Calculated properties

Within HISS, an interface-adjacent O vacancy in the Al2O3/In0.5Ga0.5As(001) heterostructure with a cation-terminated In0.5Ga0.5As surface (1.0 Å into the amorphous Al2O3 from interface 1, the upper cation-terminated (001) face of In0.5Ga0.5As against Al2O3, total charge +1, reaction: H in the O vacancy → the vacancy + H on a nearby anion) (remark: one path at one site in one model; not checked against measurements) is found to have a forward activation energy of 2.69 eV, an E_a,rev of 1.00 eV and a reaction energy, ΔE of 1.69 eV.